DFT results

| compound | space group | case | functional | remark | result |
|---|---|---|---|---|---|
| bare tetragonal SrTiO3(001), SrO-ended | - | ordered monolayer of the amine C6H7N (R-NH2 → RNH2*, R = phenyl), areal density 4.95 nm⁻², 3-molecule supercell | rev-vdW-DF2 | protons moved, so the layer isn't quite the equation's product | average number of bonds to the surface 1 per molecule; avg. bond length, adsorbate N to substrate Sr 2.77 Å |
| Si(111), with one OH on each top Si atom | - | etch step (*Si)3Si(OH) + HF(g) + H2O(g) → (*Si)2SiF(OH) + *SiH + H2O(g) (HF breaking the Si-Si back bond, with H2O as the proton's relay), 1.15 nm² cell | rev-vdW-DF2//r2SCAN+rVV10 | not checked against measurements | energy change on co-adsorbing the two unreacted molecules (negative means bound) -1.71 eV; energy of reaction for infinitely separated reactants and products -0.71 eV; reaction energy ΔE_r (free reactants to adsorbed products, desorption excluded) -1.25 eV; desorption energy E_des of the volatile product 0.53 eV |
| SiO2(101) (α-cristobalite, OSiMe3: 2.4 nm⁻², OH: 2.4 nm⁻²) | - | C atom (in a molecule with no bond to the surface; bonded to N and 3 C; one of 2 alike) of intact adsorbed W(NtBu)2(NMe2)2, adsorbate coverage of 0.61 per nm² | r2SCAN+rVV10 | one of several forms of this termination | interatomic distance between bonded C and N atoms 1.43 Å; length of the C–C bond 1.53 Å; vertical position with respect to the top non-H surface atom prior to adsorption 3.9 Å |
| zinc-blende gallium monophosphide | - | vacancy on the P sublattice (V(P)), spin state with total moment 1 μB for defect charge 0 and 0 μB for defect charge -1 | HISS | one charge is never the lowest (negative U); one vibration describes it poorly; the carrier moves to other atoms on the way, and a lower barrier may exist; such barriers missed their lab check, and real ones can be far lower | classical hole-capture energy barrier from the crossing of the configuration-coordinate curves, initial charge -1 1.38 eV; Marcus barrier for hole capture in charge state -1 0.12 eV |
| TaSi2 | P6222 | free-standing 1.31 nm thick (0001) film, 6 atomic layers, 300 K, current along [11-20] | PBEsol on rescaled r2SCAN geometries | not checked against measurements | ballistic conductance divided by width (G_b/W) 9.50 G₀/nm; ballistic conductance per unit area 0.563 ×10¹⁵ S/m²; (G_bal/A)/(G_bal/A)_bulk 1.51; CRTA conductivity divided by the bulk value at identical τ 1.19 |
| triclinic ordered GeSe0.25S0.75 | P-1 | Sb on the S site (Sb(S)), ordered alloy phase, 2i site with 3 Ge in the first coordination shell, ⟨d⟩ = 2.44 Å, atoms exchanged with pure-element reservoirs | HSE06 | not checked against measurements | defect formation energy at mid-gap 1.52 eV; defect charge state q (E_F at midgap) -1 e; E_form at the VBM (q = +1) 1.68 eV; E_form at the VBM (q = 0) 1.90 eV; E_form at the VBM (q = -1) 2.33 eV |
| the reaction AlH2(acac)* → AlH(acac)* + H* on Co(0001) | - | acac: acetylacetonate | r2SCAN+rVV10//rev-vdW-DF2 | this method puts whole depositions too far uphill | Δ_rE for separately adsorbed species -1.08 eV |
| the reaction Ir(acac)(CO)2* + H* → Ir(CO)2* + Hacac* on Ir(100) | - | Hacac: acetylacetone (enol), acac: acetylacetonate | harmonic transition-state theory on RPBE//rev-vdW-DF2 | the saddle is only one stage's, and another may be higher; DFT didn't follow the whole path | log10 of the forward rate constant in site⁻¹ s⁻¹ at 200 °C and unit coverages 5.2; log10 of the forward rate constant in site⁻¹ s⁻¹ at 300 °C and unit coverages 6.7; log10 of the forward rate constant in site⁻¹ s⁻¹ at 400 °C and unit coverages 7.7; common logarithm of the rate constant of the back reaction in s⁻¹ per site, at 300 °C and unit coverages 3.1 |
| aniline adsorbed on AlN(10-10), with one OH on each top Al and one H on each top N | - | molecular adsorbate, areal density 1.08 nm⁻² | r2SCAN+rVV10 in VASP | not checked against measurements; the surface is metastable, as it has a lower form | E_ads (negative for stable adsorption) -0.74 eV |
| β-carborundum | - | Co on the C site (Co(C)), off-site Co (Co_i-vacancy-like), q = +2, total spin moment 1 μ_B, carrier scattering not included | r2SCAN + T-matrix and Boltzmann transport | this method missed its lab check on dopants that give free carriers; the defect's scattering is probably a little low; leaves out scattering by the defect's spin or reorientation; may not be converged in the phonon mesh; rough, as it's largely extrapolated to long waves; rough, as a distortion around the defect is nearly unstable | κ_ph (T = 300 K, n_def = 1 × 10²¹ cm⁻³) 41.6 W/mK |
| clean anatase-TiO2(101) slab | - | surface Ti atom (bonded to 5 O, and to O of the adsorbate; 0.7 Å below the adsorbate-free surface's top heavy atom) beside intact adsorbed acetic acid, adsorbate coverage of 0.86 per nm² | r2SCAN ΔSCF on r2SCAN+rVV10 geometries | its calibration, in a metal, may not carry over; less sure for a transition metal in a compound | Ti 2p3/2 BE (vs. E_vac of the adsorbate-free surface, one-point calibration to experiment) 463.55 eV |
| clean wurtzite ZnO(10-10) slab | - | ordered monolayer of the carboxylic acid C13H10O2 (R-COOH → RCOO* + H*, R = biphenyl-4-yl, H* on a surface anion), areal density 3.98 nm⁻², 2-molecule supercell | rev-vdW-DF2 | this kind of calculation missed its lab check | monolayer thickness (top atom of the uncoated surface to top atom of the molecules, excluding H) 9.4 Å |
| all-amorphous HfO2-on-In3GaZn2O8 stack | - | O atom (bonded to 3 Hf at 2.04 to 2.12 Å; 1.3 Å from the defect's centre; 5.4 Å into the amorphous HfO2 from the interface) at an O vacancy (charge +2; 5.5 Å into the amorphous HfO2 from the interface) in a stack | HSE06 | one small model of the interface; includes a wider rearrangement of the stack; atoms move off their sites | IAO partial charge on O in the ground state -0.77 e |
| amorphous Ni72Al18N10 | - | melt-quenched, begun with parallel moments | PBEsol | a learned potential made the glass | Fermi-level density of states 0.78 states/(eV atom) |
| SiCl/Rh(100) | - | surface cell area 1.16 nm² | rev-vdW-DF2 | a forced packing, past saturation | Ē_f per adsorbate (θ = 12.0 nm⁻², zero of energy: SiH4(g), HCl(g), H2(g)) -2.42 eV; Ē_f per adsorbate (θ = 13.8 nm⁻², zero of energy: SiH4(g), HCl(g), H2(g)) -1.73 eV |
| bixbyite indium sesquioxide | Ia-3 | Mg on the In site complexed with a vacancy on the In sublattice (Mg(In)–V(In)), on In bonded to 6 O at 2.18 Å on average and In bonded to 6 O at 2.19 Å on average, magnetization 4 μB per cell at charge +2 and 3 μB per cell at charge +1 | HSE06 + one-dimensional multiphonon theory | the same atoms are lower as another defect; the host also self-traps holes; from an extrapolated curve; the repulsion is overstated; such values missed their lab check badly, and real capture can be far faster | direct NMP hole capture cross section, 300 K, charge state +1 2.3e-22 cm²; direct NMP hole capture cross section, 150 K, charge state +1 2.1e-24 cm²; direct NMP hole capture cross section, 450 K, charge state +1 2.1e-21 cm²; direct multiphonon hole capture coefficient at 300 K for the defect in charge state +1 1.2e-15 cm³/s; E_a of the hole-capture cross-section σ_p(T) around 300 K (initial charge state q = +1) 0.15 eV |